Task: estimate the DFT-PBEsol result for the gadolinium zinc aluminum germanide GdZnAlGe₂ [P3m1].
Answer: elastic shear modulus 38 GPa and Young modulus 97 GPa

Task: estimate the an optimally tuned hybrid (PBE-based) result for the cadmium beryllium sulfide CdBeS₂ [I4̄2d].
Answer: tuned short-range Fock exchange fraction α 31.2 % and WF spread Ω for the orbital used to tune the hybrid 2.57 Å²

Q: What does hybrid DFT (HSE06) give for Magnéli phase tetravanadium heptoxide?
A: The calculated minimum direct energy gap is 2.16 eV, the ρ_calc is 4.74 g/cm3 and the formation energy with respect to competing phases is 5 meV atom⁻¹.
In the lab, it shows a band gap of 0.15 eV.

Q: What does DFT (r2SCAN) give for the gallium tin telluride Ga₂SnTe [I4̄2d]?
A: The bulk modulus B0 is 44 GPa.

Task: estimate the DFT (r2SCAN) result for intermetallic NdNiRu [Imma] (remark: 4f moments left out; the magnetic order is undecided).
Answer: largest atom-resolved magnetic moment 0.17 μB, saturation magnetization 0.04 T, Fermi-level spin polarization magnitude 11 % and energy by which FM order is favored over the best competing order 2 meV per magnetic atom

Q: What does r²SCAN+rVV10 give for a (111)-oriented surface of intermetallic LaSnBi [Cmcm]?
A: The surface formation energy is 0.93 J/m².

Q: What does DFT (r2SCAN) give for the yttrium aluminum germanide YAl₃Ge₃ [R3̄]?
A: The calculated band gap Eg is 0.00 eV.

Task: estimate the DFT (r2SCAN) result for the gold scandium oxide AuSc₃O₆ [P1̄].
Answer: E_f -2.92 eV/atom